Computed values

Formula; Space group; Functional; Result
triclinic Ca2CuF8Sr; P-1, No. 2; r2SCAN shifted to the HSE06 gap; "refractive index at long wavelengths 1.45; electronic permittivity 2.10; refractive index at 589 nm 1.46; birefringence at long wavelengths 0.037; birefringence at 589 nm 0.039; Abbe number 100"
SrTi3(BO3)4; C2; r2SCAN+U shifted to the HSE06 gap; "refractive index at long wavelengths 1.99; electronic permittivity 3.97; refractive index at 589 nm 1.79; birefringence at long wavelengths 0.101; birefringence at 589 nm 0.335; onset of direct absorption at 1 per μm 1.58 eV"
MgCd7Te8; F-43m; r2SCAN shifted to the HSE06 gap+SOC; "refractive index at long wavelengths 2.63; electronic permittivity 6.90; refractive index at 589 nm 2.92; onset of direct absorption at 1 per μm 1.57 eV; calculated onset above band gap 0.07 eV; onset of direct absorption at 10 per μm 2.81 eV"
C9H8N2O7S; P-1; r2SCAN+rVV10 shifted to the HSE06 gap; "refractive index at long wavelengths 1.88; electronic permittivity 3.54; refractive index at 589 nm 1.98; birefringence at long wavelengths 0.503; birefringence at 589 nm 0.634; Abbe number 8.8"
BaAu2SiSe4; I222; r2SCAN+rVV10 shifted to the HSE06 gap; "refractive index at long wavelengths 2.66; electronic permittivity 7.06; refractive index at 589 nm 2.91; birefringence at long wavelengths 0.193; birefringence at 589 nm 0.248; onset of direct absorption at 1 per μm 2.51 eV"
C7H9AuN4S2; P-1; r2SCAN+rVV10 shifted to the HSE06 gap; "refractive index at long wavelengths 1.87; electronic permittivity 3.48; refractive index at 589 nm 1.93; birefringence at long wavelengths 0.273; birefringence at 589 nm 0.306; Abbe number 20"
C9H11FN2O3; P-1; r2SCAN+rVV10 shifted to the HSE06 gap; "refractive index at long wavelengths 1.71; electronic permittivity 2.91; refractive index at 589 nm 1.74; birefringence at long wavelengths 0.372; birefringence at 589 nm 0.433; Abbe number 23"
Mg4Zn3Sb2O12; C2/c; r2SCAN shifted to the HSE06 gap; "refractive index at long wavelengths 1.82; electronic permittivity 3.33; refractive index at 589 nm 1.86; birefringence at long wavelengths 0.029; birefringence at 589 nm 0.029; Abbe number 33"
monoclinic Cl8Mn2SbTl; C2/m, No. 12; r2SCAN+U+rVV10 shifted to the HSE06 gap; "refractive index at long wavelengths 1.98; electronic permittivity 3.92; refractive index at 589 nm 2.06; birefringence at long wavelengths 0.057; birefringence at 589 nm 0.052; Abbe number 15"
tetragonal CrMg30O32Ti; P4/mmm, No. 123; r2SCAN+U shifted to the HSE06 gap; "refractive index at long wavelengths 1.74; electronic permittivity 3.03; refractive index at 589 nm 1.76; birefringence at long wavelengths 0.003; birefringence at 589 nm 0.004; onset of direct absorption at 1 per μm 3.49 eV"
hexagonal InRbSe4Y2; P-6m2, No. 187; r2SCAN+rVV10 shifted to the HSE06 gap; "refractive index at long wavelengths 2.55; electronic permittivity 6.49; refractive index at 589 nm 2.78; birefringence at long wavelengths 0.035; birefringence at 589 nm 0.052; onset of direct absorption at 1 per μm 2.86 eV"
monoclinic Br9CsHf2; P2/c, No. 13; r2SCAN+rVV10 shifted to the HSE06 gap; "refractive index at long wavelengths 1.96; electronic permittivity 3.85; refractive index at 589 nm 2.02; birefringence at long wavelengths 0.010; birefringence at 589 nm 0.011; Abbe number 21"